Relaxed structures from a DFT study of these cases:
- an O vacancy with added 2 Cl near the interface of SiO2 on Si(001) (model 2)
- an O vacancy near the interface of SiO2 on Si(001) (model 2)

They can include metastable forms and reference structures, such as a clean host or a free molecule. Learned potentials proposed many of the starting structures, and made any amorphous part.

A periodic cell (Cl2H6O83Si167, charge -2), relaxed in r2SCAN:
258
Lattice="12.1738 0 0 0 12.1738 0 0.0833 -0.0539 29.9199" pbc="T T T"
H 12.114 8.217 0.055
Si 9.065 6.967 0.174
Si 7.017 10.765 0.535
O 7.845 7.948 0.634
Si 4.098 5.255 0.656
Si 0.926 0.426 0.805
O 8.604 5.588 0.889
O 3.828 6.804 1.04
H 3.511 1.249 1.09
Si 10.051 3.027 1.079
Si 11.152 7.776 1.079
O 2.029 11.433 1.128
Si 4.896 1.775 1.208
Si 0.015 4.112 1.226
Si 10.896 11.663 1.243
Si 7.305 8.85 1.92
O 2.967 9.111 1.867
Si 6.128 0.068 2.204
Si 8.721 4.614 2.208
Si 1.12 2.345 2.295
Si 4.721 3.77 2.363
Si 3.52 7.66 2.4
Si 2.495 10.575 2.443
Si 9.903 1.167 2.467
Si 12.038 6.089 2.457
Si 10.973 9.674 2.453
Si 6.726 4.292 3.518
Si 5.57 8.011 3.486
Si 7.911 0.68 3.624
Si 9.012 9.204 3.607
Si 4.333 11.509 3.604
Si 2.942 3.018 3.676
Si 1.779 6.693 3.698
Si 10.252 5.478 3.806
Si 0.617 10.238 3.816
Si 11.628 1.825 3.866
Si 6.111 6.14 4.885
Si 3.659 1.175 4.97
Si 7.291 2.496 4.979
Si 2.371 4.852 5.043
Si 9.617 7.366 5.034
Si 4.92 9.724 5.001
Si 8.468 11.01 5.005
Si 10.95 3.672 5.145
Si 0.028 12.12 5.122
Si 1.201 8.447 5.16
Si 5.469 1.845 6.342
Si 4.271 5.492 6.3
Si 1.874 0.574 6.412
Si 9.092 3.051 6.417
Si 7.836 6.719 6.395
Si 11.479 7.903 6.424
Si 3.084 9.107 6.394
Si 6.682 10.373 6.393
Si 10.31 11.557 6.393
Si 0.595 4.284 6.476
Si 6.076 0.025 7.729
Si 4.857 3.671 7.712
Si 3.658 7.284 7.736
Si 9.717 1.211 7.757
Si 1.227 2.41 7.764
Si 8.478 4.888 7.757
Si 12.119 6.103 7.808
Si 7.259 8.546 7.76
Si 10.909 9.746 7.768
Si 2.464 10.931 7.77
Si 7.9 0.595 9.106
Si 11.564 1.794 9.118
Si 3.04 3.05 9.114
Si 6.664 4.263 9.118
Si 10.297 5.475 9.148
Si 1.81 6.729 9.113
Si 5.444 7.929 9.121
Si 9.087 9.135 9.121
Si 0.59 10.349 9.1
Si 4.275 11.587 9.116
Si 3.643 1.216 10.494
Si 7.265 2.402 10.458
Si 10.927 3.618 10.465
Si 2.409 4.888 10.455
Si 6.076 6.112 10.469
Si 9.702 7.328 10.485
Si 1.181 8.55 10.49
Si 4.858 9.769 10.481
Si 8.513 10.961 10.491
Si 12.174 12.145 10.508
Si 9.096 2.967 11.802
Si 0.573 4.283 11.807
Si 4.244 5.503 11.805
Si 7.887 6.737 11.845
Si 3.001 9.223 11.823
Si 6.689 10.363 11.842
Si 1.831 0.586 11.88
Si 5.46 1.813 11.867
Si 11.514 7.939 11.86
Si 10.355 11.502 11.88
Si 1.23 2.469 13.145
Si 8.488 4.829 13.078
Si 3.603 7.37 13.085
Si 9.716 1.153 13.201
Si 4.88 3.688 13.18
Si 12.06 6.083 13.177
Si 7.354 8.599 13.228
Si 6.02 12.135 13.244
Si 10.948 9.707 13.339
Si 2.405 10.954 13.345
Si 1.76 6.782 14.388
Si 5.427 8.007 14.405
Si 11.588 1.832 14.466
Si 3.053 3.097 14.511
Si 6.733 4.291 14.515
Si 10.22 5.368 14.517
Si 7.874 0.497 14.563
Si 4.245 11.547 14.737
Si 9.16 9.031 14.751
Si 0.593 10.299 14.768
Si 2.459 5.029 15.709
Si 6.23 6.27 15.716
Si 7.422 2.433 15.798
Si 12.158 0.117 15.938
Si 10.98 3.595 15.877
Si 3.656 1.339 15.958
Si 9.363 6.931 16.055
Si 1.149 8.333 16.063
Si 4.825 9.595 16.062
Si 8.499 10.922 16.085
O 7.649 7.001 16.198
Si 0.507 4.772 17.046
Si 4.183 6.089 16.991
Si 10.112 0.199 17.142
Si 11.575 6.984 17.113
Si 5.594 2.067 17.16
Si 9.333 2.471 17.197
Si 1.725 1.015 17.269
Si 3.22 8.279 17.311
Si 6.713 10.006 17.465
Cl 9.142 5.416 17.827
O 5.456 3.477 17.954
H 2.13 12.138 18.24
O 6.053 0.971 18.269
Si 1.471 3.138 18.426
Si 4.285 4.436 18.592
O 11.333 7.453 18.677
O 10.628 9.961 18.718
O 8.968 2.732 18.797
O 3.058 3.371 18.761
O 3.126 8.745 18.896
Si 6.041 11.683 18.938
Cl 1.869 6.003 19.208
Si 10.713 11.506 19.206
Si 7.245 8.482 19.303
O 6.342 7.112 19.419
O 8.846 8.167 19.435
Si 10.423 8.529 19.433
O 4.574 11.483 19.602
O 0.701 2.93 19.841
O 12.209 11.822 19.792
O 4.876 4.945 20.022
O 7.119 11.689 20.148
Si 8.969 2.93 20.392
Si 3.035 8.39 20.485
H 6.872 9.236 20.523
O 9.728 11.752 20.483
Si 5.427 6.365 20.554
O 2.419 0.051 20.882
O 10.487 2.954 20.919
O 11.035 8.708 20.919
O 8.216 4.257 20.961
O 4.18 7.324 20.961
Si 3.763 11.316 20.978
Si 8.303 0.067 21.075
O 8.237 1.68 21.112
O 1.537 8.174 21.073
Si 0.829 -0.02 21.167
Si 12.055 2.797 21.202
O 3.45 9.771 21.245
Si 0.077 7.992 21.711
O 0.258 1.346 21.819
O 6.379 5.968 21.828
O 11.819 6.438 21.781
Si 7.322 4.712 22.235
O 4.674 11.809 22.23
O 0.247 3.901 22.315
O 0.632 10.99 22.256
H 8.143 11.728 22.434
O 6.457 3.428 22.739
Si 12.063 5.342 22.918
O 12.215 8.667 23.206
O 8.236 5.143 23.523
Si 12.199 10.249 23.532
Si 4.615 0.038 23.779
O 1.153 5.861 23.769
O 10.698 10.82 23.776
O 4.913 1.614 23.876
O 10.81 5.323 23.936
Si 6.093 2.669 24.111
O 3.147 11.885 24.381
Si 9.437 4.794 24.551
O 9.603 3.189 24.746
O 5.717 11.442 24.671
O 7.355 1.887 24.784
O 8.213 10.647 24.808
O 0.938 10.535 24.856
O 3.241 5.183 25.034
O 5.581 6.393 24.954
O 6.303 8.914 24.955
Si 9.731 11.123 25.027
O 5.542 3.778 25.148
Si 1.661 5.417 25.209
O 9.661 0.558 25.265
Si 8.841 1.945 25.431
Si 6.728 10.416 25.365
Si 4.753 5.12 25.512
Si 2.369 10.986 25.464
O 0.966 3.995 25.615
Si 6.032 7.634 25.881
O 3.273 9.706 25.883
O 9.186 5.492 26.009
O 1.327 6.62 26.249
O 10.335 10.193 26.207
O 2.887 2.453 26.625
O 7.371 7.271 26.711
O 0.433 1.572 26.817
Si 1.352 2.931 26.78
O 4.854 7.946 26.946
O 2.147 11.78 26.856
O 8.734 2.261 27.016
O 6.678 10.542 27
O 4.737 5.207 27.132
H 3.611 2.744 27.189
Si 8.285 6.047 27.233
Si 3.718 9.029 27.292
O 12.027 8.514 27.503
Si 1.105 7.449 27.619
Si 11.136 9.889 27.562
Si 0.906 0.247 27.659
O 7.317 4.843 27.752
O 12.016 11.22 27.857
O 2.429 8.326 27.97
O 5.442 2.951 28.078
O 1.084 3.725 28.148
Si 5.784 4.543 28.153
O 5.516 0.324 28.252
O 4.4 10.103 28.31
Si 5.827 10.894 28.36
O 9.27 0.174 28.478
Si 8.865 1.744 28.524
O 9.164 6.612 28.483
O 9.998 9.807 28.741
O 0.922 6.307 28.773
Si 5.863 1.703 29.038
O 1.278 0.761 29.155
O 7.456 1.846 29.306
Si 1.302 4.802 29.311
O 9.879 2.666 29.383
O 5.499 5.148 29.617
Si 9.383 11.113 29.566
O 2.886 4.712 29.722

A periodic cell (Cl2H6O83Si167, charge -1, net moment 1 μB), relaxed in r2SCAN:
258
Lattice="12.1738 0 0 0 12.1738 0 0.0833 -0.0539 29.9199" pbc="T T T"
H 12.087 8.186 0.048
Si 9.047 6.959 0.195
Si 7.016 10.766 0.528
O 7.829 7.948 0.634
Si 4.083 5.242 0.655
Si 0.917 0.424 0.814
O 8.57 5.579 0.895
O 3.793 6.787 1.039
H 3.507 1.247 1.054
Si 10.05 3.026 1.087
Si 11.135 7.762 1.088
O 2.017 11.425 1.124
Si 4.89 1.772 1.197
Si 0.012 4.11 1.228
Si 10.889 11.66 1.24
Si 7.289 8.848 1.921
O 2.947 9.098 1.861
Si 6.116 0.061 2.199
Si 8.705 4.601 2.211
Si 1.111 2.338 2.301
Si 4.707 3.76 2.363
Si 3.5 7.649 2.399
Si 10.957 9.668 2.447
Si 2.48 10.563 2.438
Si 9.891 1.16 2.466
Si 12.023 6.077 2.465
Si 6.712 4.274 3.517
Si 5.555 7.997 3.477
Si 7.897 0.668 3.619
Si 8.995 9.191 3.602
Si 4.319 11.497 3.597
Si 2.934 3 3.678
Si 1.765 6.676 3.703
Si 10.232 5.463 3.807
Si 0.602 10.223 3.811
Si 11.613 1.813 3.867
Si 6.086 6.122 4.872
Si 3.646 1.155 4.966
Si 7.271 2.479 4.975
Si 2.354 4.831 5.044
Si 9.601 7.352 5.028
Si 4.9 9.705 4.99
Si 8.45 10.995 4.996
Si 10.926 3.655 5.146
Si 12.187 12.102 5.117
Si 1.176 8.429 5.156
Si 5.453 1.821 6.343
Si 4.252 5.47 6.299
Si 1.859 0.551 6.407
Si 9.071 3.027 6.419
Si 7.815 6.698 6.384
Si 11.457 7.881 6.423
Si 3.062 9.085 6.382
Si 6.663 10.351 6.383
Si 10.292 11.539 6.385
Si 0.574 4.256 6.476
Si 6.058 -0.004 7.728
Si 4.831 3.645 7.713
Si 3.629 7.261 7.73
Si 9.699 1.185 7.756
Si 1.201 2.377 7.762
Si 8.457 4.868 7.752
Si 12.097 6.079 7.8
Si 7.235 8.523 7.752
Si 10.885 9.726 7.757
Si 2.439 10.9 7.759
Si 7.885 0.554 9.102
Si 11.542 1.757 9.124
Si 3.013 3.011 9.109
Si 6.643 4.234 9.11
Si 10.278 5.447 9.141
Si 1.781 6.708 9.104
Si 5.415 7.905 9.111
Si 9.066 9.11 9.109
Si 0.56 10.331 9.084
Si 4.252 11.543 9.103
Si 7.241 2.364 10.438
Si 2.376 4.858 10.434
Si 3.602 1.157 10.476
Si 10.907 3.589 10.462
Si 6.042 6.085 10.452
Si 9.683 7.305 10.472
Si 1.144 8.536 10.471
Si 4.833 9.735 10.484
Si 8.497 10.923 10.498
Si 12.147 12.103 10.523
Si 5.43 1.74 11.821
Si 9.075 2.922 11.785
Si 0.555 4.248 11.808
Si 4.205 5.464 11.778
Si 7.863 6.713 11.819
Si 2.951 9.206 11.807
Si 6.673 10.325 11.849
Si 1.804 0.53 11.896
Si 11.488 7.924 11.853
Si 10.33 11.456 11.906
Si 8.435 4.794 13.03
Si 3.538 7.341 13.036
Si 1.213 2.427 13.141
Si 4.82 3.602 13.103
Si 9.688 1.117 13.203
Si 12.046 6.073 13.153
Si 7.321 8.543 13.237
Si 6 12.098 13.243
Si 10.932 9.656 13.379
Si 2.379 10.9 13.382
Si 6.651 4.204 14.416
Si 10.18 5.374 14.443
Si 1.746 6.732 14.396
Si 5.345 7.972 14.354
Si 11.567 1.798 14.454
Si 3.054 3.009 14.503
Si 7.846 0.483 14.569
Si 4.246 11.493 14.748
Si 9.11 9.093 14.806
Si 0.556 10.268 14.84
Si 5.993 6.129 15.57
Si 2.455 4.949 15.674
Si 7.383 2.434 15.77
Si 10.901 3.597 15.8
Si 9.022 6.89 15.842
Si 12.132 0.124 15.989
Si 3.673 1.273 15.986
O 7.41 6.81 16.101
Si 1.305 8.293 16.11
Si 4.915 9.562 16.061
Si 8.482 10.974 16.156
Si 0.51 4.54 16.954
Si 4.122 6.014 16.997
Si 10.091 0.261 17.206
Si 5.618 2.001 17.176
Si 9.296 2.53 17.166
Si 1.762 0.911 17.313
Si 3.358 8.295 17.324
Si 6.758 9.959 17.517
Cl 9.422 5.895 17.656
Si 0.319 6.781 17.731
O 5.441 3.361 18.059
O 6.212 0.896 18.215
H 2.132 11.992 18.247
Si 1.482 3.015 18.448
Si 4.316 4.383 18.626
O 9.018 3.117 18.692
O 11.395 7.54 18.651
O 10.615 10.022 18.74
O 2.999 3.46 18.879
O 3.171 8.737 18.916
Si 6.062 11.649 18.96
Cl 1.695 6.156 19.237
Si 10.686 11.563 19.266
O 6.429 7.077 19.446
Si 7.327 8.458 19.369
O 8.935 8.171 19.545
Si 10.495 8.592 19.469
O 4.559 11.605 19.573
O 0.624 2.938 19.822
O 12.182 11.873 19.841
O 4.86 4.982 20.032
O 7.084 11.596 20.218
Si 8.944 3.025 20.302
Si 3.13 8.486 20.529
O 9.688 11.793 20.532
Si 5.472 6.376 20.578
H 6.913 9.194 20.581
O 8.087 1.744 20.759
O 2.41 0.103 20.863
O 10.426 2.829 20.898
O 11.177 8.798 20.916
Si 8.247 0.163 21.043
O 8.266 4.336 20.981
O 4.232 7.361 20.952
Si 3.789 11.43 20.977
O 1.645 8.227 21.134
Si 0.834 0.018 21.204
Si 11.999 2.794 21.202
O 3.557 9.865 21.246
O 11.878 6.516 21.789
Si 0.169 8.064 21.765
O 0.276 1.387 21.86
O 6.382 5.963 21.863
O 4.681 11.95 22.217
O 0.149 3.962 22.25
Si 7.356 4.731 22.274
O 0.679 11.02 22.283
H 8.115 12.054 22.471
O 6.53 3.411 22.739
Si 12.059 5.392 22.923
O 0.107 8.717 23.254
O 8.254 5.179 23.553
Si 12.231 10.305 23.576
O 1.184 5.841 23.749
Si 4.636 0.095 23.795
O 10.721 10.854 23.771
O 4.939 1.665 23.93
O 10.811 5.397 23.937
Si 6.142 2.699 24.141
O 3.17 11.921 24.384
Si 9.461 4.826 24.581
O 5.744 11.455 24.627
O 9.642 3.218 24.735
O 7.401 1.908 24.799
O 8.235 10.694 24.795
O 5.572 6.437 24.939
O 6.343 8.935 24.94
O 0.958 10.609 24.891
O 3.262 5.176 25.017
Si 9.755 11.151 25.034
O 5.612 3.841 25.14
Si 1.683 5.41 25.206
O 9.708 0.588 25.263
Si 8.891 1.974 25.443
Si 6.75 10.442 25.355
Si 4.772 5.153 25.513
Si 2.405 11.034 25.491
O 0.974 3.991 25.594
Si 6.053 7.663 25.874
O 3.295 9.739 25.879
O 9.212 5.501 26.037
O 1.34 6.619 26.231
O 10.36 10.203 26.193
O 2.904 2.512 26.614
O 7.389 7.277 26.695
O 0.45 1.573 26.808
Si 1.356 2.941 26.778
O 4.88 7.982 26.938
O 2.193 11.821 26.884
O 8.788 2.293 27.02
O 6.68 10.569 26.983
O 4.749 5.24 27.128
H 3.602 2.715 27.246
Si 8.29 6.058 27.251
Si 3.733 9.05 27.289
O 12.04 8.515 27.485
Si 1.119 7.45 27.608
Si 11.154 9.892 27.557
Si 0.922 0.259 27.67
O 7.316 4.854 27.754
O 12.046 11.217 27.84
O 2.444 8.332 27.945
O 5.435 2.968 28.07
O 1.057 3.736 28.136
O 5.526 0.345 28.233
Si 5.781 4.558 28.157
O 4.406 10.126 28.307
Si 5.837 10.916 28.355
O 9.263 0.175 28.465
Si 8.882 1.752 28.526
O 9.162 6.62 28.499
O 10.008 9.815 28.724
O 0.939 6.311 28.76
Si 5.868 1.72 29.03
O 1.269 0.777 29.166
O 7.463 1.874 29.284
Si 1.298 4.801 29.307
O 9.901 2.655 29.39
O 5.491 5.155 29.621
Si 9.383 11.115 29.557
O 2.885 4.691 29.701

A periodic cell (Cl2H6O83Si167), relaxed in r2SCAN:
258
Lattice="12.1738 0 0 0 12.1738 0 0.0833 -0.0539 29.9199" pbc="T T T"
H 12.121 8.209 0.055
Si 9.072 6.97 0.188
Si 7.027 10.769 0.519
Si 4.095 5.253 0.648
O 7.846 7.944 0.643
Si 0.925 0.431 0.809
O 8.61 5.585 0.892
O 3.801 6.797 1.037
H 3.525 1.255 1.066
Si 10.066 3.033 1.121
Si 11.156 7.781 1.082
O 2.029 11.439 1.128
Si 4.908 1.783 1.198
Si 0.025 4.125 1.239
Si 10.898 11.67 1.25
Si 7.299 8.857 1.913
O 2.957 9.111 1.868
Si 6.133 0.07 2.193
Si 8.717 4.621 2.216
Si 1.121 2.349 2.299
Si 4.718 3.773 2.358
Si 3.508 7.659 2.394
Si 2.493 10.578 2.438
Si 9.904 1.165 2.486
Si 12.036 6.099 2.465
Si 10.971 9.679 2.452
Si 6.717 4.298 3.517
Si 5.561 8.013 3.476
Si 7.902 0.685 3.625
Si 9.005 9.214 3.6
Si 4.333 11.512 3.593
Si 2.942 3.02 3.672
Si 1.772 6.697 3.701
Si 10.245 5.49 3.809
Si 0.613 10.245 3.811
Si 11.63 1.831 3.872
Si 6.095 6.146 4.88
Si 3.654 1.175 4.961
Si 7.277 2.503 4.976
Si 2.359 4.851 5.039
Si 9.603 7.379 5.028
Si 4.907 9.724 4.99
Si 8.457 11.016 5
Si 10.939 3.679 5.14
Si 0.023 12.123 5.118
Si 1.189 8.453 5.152
Si 5.454 1.85 6.337
Si 4.252 5.497 6.295
Si 1.867 0.578 6.402
Si 9.08 3.059 6.408
Si 7.82 6.729 6.386
Si 11.464 7.915 6.41
Si 3.067 9.112 6.381
Si 6.667 10.375 6.381
Si 10.3 11.567 6.382
Si 0.581 4.286 6.472
Si 6.059 0.025 7.717
Si 9.706 1.22 7.744
Si 4.829 3.675 7.705
Si 8.462 4.898 7.743
Si 3.632 7.291 7.726
Si 1.207 2.406 7.754
Si 12.102 6.115 7.789
Si 7.239 8.553 7.752
Si 10.893 9.756 7.754
Si 2.442 10.931 7.754
Si 7.889 0.595 9.082
Si 11.548 1.792 9.115
Si 3.005 3.057 9.109
Si 6.642 4.272 9.093
Si 10.285 5.488 9.127
Si 1.779 6.743 9.104
Si 5.415 7.941 9.105
Si 9.072 9.145 9.103
Si 0.567 10.36 9.089
Si 4.246 11.589 9.092
Si 7.24 2.403 10.415
Si 10.925 3.636 10.439
Si 2.367 4.902 10.446
Si 6.041 6.12 10.439
Si 3.598 1.204 10.469
Si 9.689 7.341 10.463
Si 1.153 8.568 10.48
Si 4.821 9.78 10.465
Si 8.503 10.968 10.477
Si 12.138 12.136 10.516
Si 9.086 2.968 11.732
Si 5.428 1.799 11.802
Si 0.54 4.305 11.827
Si 4.209 5.506 11.775
Si 7.86 6.75 11.793
Si 2.965 9.24 11.816
Si 6.659 10.395 11.799
Si 1.79 0.586 11.881
Si 11.488 7.958 11.856
Si 10.325 11.48 11.907
Si 8.449 4.822 12.986
Si 1.208 2.479 13.146
Si 4.832 3.653 13.101
Si 3.573 7.377 13.054
Si 5.99 -0.018 13.208
Si 9.693 1.18 13.153
Si 12.024 6.128 13.197
Si 7.297 8.616 13.162
Si 10.897 9.662 13.403
Si 2.348 10.952 13.355
Si 11.544 1.859 14.442
Si 6.677 4.277 14.389
Si 1.764 6.791 14.4
Si 5.402 8.008 14.361
Si 7.845 0.586 14.498
Si 3.06 3.069 14.497
Si 10.102 5.472 14.472
Si 4.213 11.566 14.695
Si 9.003 9.107 14.793
Si 0.542 10.308 14.84
Si 6.24 6.238 15.582
Si 2.525 5.027 15.674
Si 7.395 2.503 15.757
Si 10.877 3.673 15.78
Si 8.621 6.88 15.75
Si 12.119 0.177 15.976
Si 3.673 1.327 15.973
Si 4.877 9.649 15.985
Si 8.476 11.093 16.048
Si 1.337 8.354 16.122
Si 0.523 4.596 16.894
Si 4.261 6.09 16.989
Si 10.092 0.28 17.21
Si 5.626 2.056 17.164
Si 9.309 2.574 17.175
Si 1.752 0.967 17.288
Si 3.409 8.34 17.343
Si 6.716 10.178 17.344
Cl 8.917 6.013 17.632
Si 0.272 6.823 17.652
O 5.428 3.415 18.038
O 7.302 8.83 18.113
O 6.216 0.969 18.224
H 2.105 12.052 18.233
Si 1.453 3.072 18.411
O 11.219 7.475 18.481
Si 4.313 4.433 18.628
O 9.027 3.186 18.685
O 2.966 3.541 18.816
O 10.4 9.95 18.775
O 3.27 8.729 18.955
Si 6.048 11.715 18.954
Cl 1.629 6.26 19.183
Si 10.618 11.491 19.268
Si 10.511 8.51 19.498
Si 7.467 8.226 19.617
O 4.547 11.668 19.557
O 6.578 6.87 19.692
O 0.585 2.983 19.775
O 12.14 11.74 19.811
O 9.047 7.984 19.928
O 4.794 4.939 20.088
O 7.078 11.574 20.195
Si 8.928 3.043 20.293
Si 3.243 8.484 20.578
H 6.931 9.14 20.629
O 9.671 11.801 20.555
O 8.066 1.741 20.674
Si 5.478 6.259 20.718
O 2.367 0.045 20.803
O 11.455 8.778 20.768
O 10.404 2.843 20.9
Si 8.221 0.176 21.028
O 8.232 4.322 21.012
O 4.323 7.355 21.012
Si 3.787 11.459 20.964
Si 11.984 2.787 21.166
Si 0.795 12.13 21.159
O 1.809 8.159 21.252
O 3.66 9.884 21.256
O 0.244 1.35 21.761
O 11.93 6.491 21.788
Si 0.29 8.018 21.769
O 6.267 5.78 22.048
O 0.168 3.922 22.24
O 4.636 12.054 22.2
O 0.675 11.01 22.294
Si 7.359 4.624 22.356
H 8.063 12.111 22.462
O 6.639 3.241 22.806
Si 12.084 5.354 22.919
O 0.115 8.689 23.239
O 8.265 5.13 23.602
Si 12.234 10.272 23.577
Si 4.617 0.087 23.799
O 1.205 5.798 23.754
O 10.723 10.814 23.782
O 10.828 5.353 23.925
O 4.933 1.64 24.047
Si 6.175 2.63 24.229
O 3.157 11.882 24.379
Si 9.493 4.781 24.6
O 5.736 11.398 24.563
O 9.655 3.17 24.737
O 8.239 10.698 24.791
O 7.407 1.834 24.93
O 5.566 6.438 24.943
O 6.372 8.914 24.942
O 0.959 10.56 24.897
O 3.281 5.127 25.031
Si 9.765 11.121 25.048
O 5.664 3.845 25.149
Si 1.704 5.381 25.214
O 9.748 0.553 25.306
Si 6.752 10.431 25.335
Si 8.929 1.936 25.489
Si 4.795 5.141 25.516
Si 2.404 10.994 25.492
O 0.987 3.972 25.615
Si 6.077 7.648 25.878
O 3.309 9.71 25.884
O 9.264 5.46 26.06
O 1.366 6.601 26.231
O 10.351 10.16 26.208
O 2.906 2.466 26.661
O 7.423 7.245 26.676
O 0.454 1.555 26.81
Si 1.363 2.919 26.797
O 2.191 11.787 26.883
O 4.925 7.983 26.963
O 6.668 10.585 26.963
O 8.873 2.305 27.056
O 4.775 5.237 27.132
Si 8.326 6.038 27.25
H 3.615 2.742 27.253
Si 3.756 9.033 27.297
O 12.061 8.501 27.492
Si 1.14 7.436 27.605
Si 11.164 9.87 27.564
Si 0.926 0.239 27.665
O 7.348 4.847 27.774
O 12.043 11.204 27.844
O 2.469 8.306 27.952
O 5.459 2.971 28.077
O 5.527 0.347 28.247
O 1.058 3.715 28.156
Si 5.808 4.561 28.161
O 4.411 10.123 28.314
Si 5.837 10.918 28.343
O 9.288 0.17 28.482
O 9.187 6.626 28.497
Si 8.913 1.748 28.553
O 10.027 9.801 28.746
O 0.945 6.301 28.762
Si 5.887 1.722 29.031
O 1.273 0.766 29.162
O 7.482 1.861 29.289
Si 1.308 4.796 29.308
O 9.918 2.65 29.434
O 5.508 5.162 29.625
Si 9.401 11.106 29.564
O 2.896 4.691 29.705
